compound  system  theory  remark  result
amorphous InGaZnO_x (In/Ga/Zn molar ratio 1/4/1)  O atom (bonded to 1 In, 1 Ga and 2 Zn; 2.58 Å from the defect) at interstitial H (charge -1; as H on metal; nearest metals Ga at 1.7 Å, Zn at 1.9 Å, Zn at 2.6 Å, Ga at 3.1 Å and Ga at 3.3 Å)  HSE06 on r2SCAN geometries  such values missed their lab check; a learned potential made the glass; usually not the lowest form at this charge; the sign means little, as η is near 1  ¹⁷O quadrupolar coupling constant C_Q -3.23 MHz
amorphous Ga-Zn oxide (Ga:Zn = 1:2)  O atom (bonded to 1 Ga and 2 Zn; 2.83 Å from the defect) at interstitial H (charge +1; as a hydroxyl; nearest metals Ga at 2.4 Å, Zn at 2.4 Å, Zn at 2.5 Å, Zn at 2.9 Å and Zn at 3.0 Å)  r²SCAN  such values missed their lab check; a learned potential made the glass; includes a lasting rearrangement of the glass  ¹⁷O quadrupolar coupling constant C_Q 3.28 MHz; quadrupole asymmetry parameter η 0.88
low-density amorphous InGaZnO₄ (5.53 g/cm³)  O atom (bonded to 2 In and 1 Ga; 3.90 Å from the defect) at interstitial H (charge -1; as H on metal; nearest metals Ga at 1.5 Å, Ga at 2.7 Å, Ga at 2.8 Å, Ga at 3.2 Å and Zn at 3.3 Å)  r²SCAN  such values missed their lab check; a learned potential made the glass; usually not the lowest form at this charge; includes a lasting rearrangement of the glass  ¹⁷O quadrupolar coupling constant C_Q 5.42 MHz; quadrupole asymmetry parameter η 0.32
amorphous Ga-Zn-O with Ga:Zn = 1:1  O atom (bonded to 3 Ga at 1.85 to 1.98 Å), non-defective cell, melt-quench realization 5  r²SCAN  such values missed their lab check; a learned potential made the glass  ¹⁷O quadrupolar coupling constant C_Q 5.32 MHz; quadrupole asymmetry parameter η 0.31